AlInP2 (P-4m2, #115), pressure: 1 GPa
functional: HSE06 hybrid DFT
cell volume per atom: 23 Å³/atom

N3Ti4 (Cmmm, #65), -2.25% [010] uniaxial strain
functional: r2SCAN meta-GGA
cell length a: 6.025 angstrom
b: 8.216 angstrom
lattice parameter c: 3.010 angstrom
crystal density: 5.203 g/cm3
⟨d_NN⟩: 2.051 angstrom
shortest Ti–neighbor distance in the first coordination shell: 2.044 angstrom

Ag4MgSn (F-43m, #216), lattice fixed to that of MgCu4Sn
functional: r2SCAN meta-GGA
⟨d_NN⟩: 2.611 angstrom
mean distance between the silver site and the 6 closest atoms: 2.471 angstrom

CSi2SrW2 (P4/mmm, #123)
functional: SOGGA11
formation enthalpy: -0.3 eV/atom